First-principles data

When the (100) surface of Ti2CoNiSi2 (Pmn21) (7.3 Å film) is calculated with DFT-PBEsol, the DOS within ~0.2 eV of EF is 1.097 states/eV per atom.